periclase (MgO), chromium incorporated on the magnesium sublattice (Cr_Mg), charge +2, spin 1, about C2h symmetry, nucleus: Mg with 6 O at 2.06 to 2.14 Å, 3.01 Å from the atom with the most spin, mean of 8 alike
functional: PBEsol on HSE06 geometries
e²qQ/h for ²⁵Mg: -1.64 MHz
N↑ − N↓ in the atom's Voronoi cell: 0.003 electrons

monoclinic HfO₂, magnesium-tantalum pair (Mg_Hf–Ta_Hf), charge 0, spin 1/2, about C1 symmetry, nucleus: Mg with 6 O at 2.01 to 2.25 Å, part of the defect, 2.16 Å from the atom with the most spin
functional: PBEsol on HSE06 geometries
remark: this charge is never the stable one
e²qQ/h for ²⁵Mg: 3.95 MHz
N↑ − N↓ in the atom's Voronoi cell: -0.003 electrons

alpha-Al2O3 (R-3c), Mg on Al's site next to Si on Al's site, charge +1, spin 1/2, about C1 symmetry, nucleus: Mg with 6 O at 1.93 to 2.33 Å, part of the defect, 2.33 Å from the atom with the most spin
functional: r2SCAN on HSE06 geometries
e²qQ/h for ²⁵Mg: 9.24 MHz
N↑ − N↓ in the atom's Voronoi cell: 0.003 electrons